DFT results

Q: What does r²SCAN give for the (103) surface of SrAu2S2 (I41/amd)?
A: The surface energy is 0.45 J/m2.